Computed values

Task: estimate the HSE06 result for BiAlO<sub>3</sub> (space group Pnma).
Answer: V/N 10.8 Å3/atom

Q: What does r2SCAN give for LiPt<sub>2</sub>Ga (space group P4/mmm)?
A: The net magnetization is 0.00 μB/atom.